Simulation summary

barium cadmium antimonide (BaCd₂Sb₂) (P6₃/mmc, no. 194); r2SCAN; V/N 32.9 Å³ per atom
BaNbVO6 (Pmc21); r²SCAN+rVV10; V/N 13.0 Å³ per atom
Fe-Co-Pt compound Fe₂CoPt (Fm3̄m, no. 225); r2SCAN; V/N 13.0 Å³ per atom
CaY₅P₂S₄ (C2/m, no. 12); r2SCAN; V/N 22.0 Å³ per atom
Ta-Zn compound TaZn₅ (Cmmm, no. 65); r2SCAN; V/N 14.6 Å³ per atom
Mg-Ti-Zn compound Mg₂Ti₆Zn (I4/mmm, no. 139); LDA; V/N 16.7 Å³ per atom
Pd3Tl2S2 (R-3m); r2SCAN; V/N 20.2 Å³ per atom
Tl2LuSc5Te10 (Pm); HSE06; V/N 32.7 Å³ per atom